[LAK on r²SCAN geometries] InGaZnO₄ (amorphous, low density, 5.53 g/cm³), Zn atom (bonded to 4 O at 1.90 to 2.07 Å), quenched structure 6, no defects (remark: such values missed their lab check; a learned potential made the glass): quadrupole coupling C_Q of ⁶⁷Zn = -26.8 MHz